First-principles data

one F atom on free-standing monolayer h-BN with a four-atom hole (one N and its three neighbours) whose 6 rim atoms are replaced by O
functional: transition-state theory on r2SCAN+rVV10
remark: not checked against measurements; rough, by a factor of ten or more; no tunnelling
log10 k (k in s⁻¹) for crossing the sheet's penetration barrier at 25 °C, starting from the landing site: -14.9
log10 of the prefactor for crossing the barrier through the sheet in s⁻¹ (from where it lands, 25 °C): 13.8
log10 k (k in s⁻¹) for crossing the sheet's penetration barrier at 400 °C, starting from the landing site: 0.9
log10 of the prefactor for crossing the barrier through the sheet in s⁻¹ (from where it lands, 400 °C): 13.7

isolated H2S molecule on unsupported graphene with a V_6 pore (one hexagon removed) lined by 6 N atoms in place of C
functional: transition-state theory on rev-vdW-DF2 on r2SCAN+rVV10 geometries
remark: not checked against measurements; assumes that the spin changes freely; the molecule can also react with the sheet; rough, by a factor of ten or more; no tunnelling
common logarithm of the passage rate in s⁻¹ through one opening from gas at 1 bar and 25 °C: -7.9
common logarithm of the passage rate in s⁻¹ through one opening from gas at 1 bar and 400 °C: -0.7